| compound | system | theory | remark | result |
|---|---|---|---|---|
| adsorbate-free amorphous HfO<sub>2</sub> | MoOCl4 adsorbed, 1.19 nm² cell | transition-state theory on ωB97M-V//r²SCAN+rVV10 | not checked against measurements; one patch of a glass that a learned potential made; the adsorbed molecule has a nearly broken bond | Arrhenius activation energy of molecular desorption (250 °C) 2.85 eV; log10 of the rate constant of molecular desorption in s⁻¹ (150 °C) -16.3; log10 of the rate constant of molecular desorption in s⁻¹ (250 °C) -9.8; log10 of the rate constant of molecular desorption in s⁻¹ (350 °C) -5.4; log10 of the rate constant of molecular desorption in s⁻¹ (450 °C) -2.2 |
| dissociative attachment process e + COBr<sub>2</sub> → O⁻ + CBr<sub>2</sub> in the gas phase | - | B2GP-PLYP-D3(BJ)//ωB97X-D3(BJ) | not checked against measurements | thermochemical threshold energy at 0 K 5.91 eV |
| aluminum nitride | manganese on the aluminum site, charge +2, 2 unpaired electrons, no free-carrier scattering, 1e20 defects/cm³, averaged over directions | r²SCAN + T-matrix and Boltzmann transport | this method missed its lab check on dopants that give free carriers; the defect's scattering is probably a little low; leaves out scattering by the defect's spin or reorientation | lattice thermal conductivity at 300 K (free paths limited by boundaries to 20 nm) 28.4 W/(m K); lattice thermal conductivity at 300 K (free paths limited by boundaries to 100 nm) 60.7 W/(m K); lattice thermal conductivity at 300 K (free paths limited by boundaries to 1000 nm) 114 W/(m K) |
| initially bare wurtzite ZnO(10-10) slab with 6.0 adsorbed HF per nm² | 1.34 nm² cell | rev-vdW-DF2//r²SCAN+rVV10 | a rebuilt layer, which a real surface needn't reach | shift of the vacuum level from the unmodified surface (against the potential deep in the slab) 0.77 eV |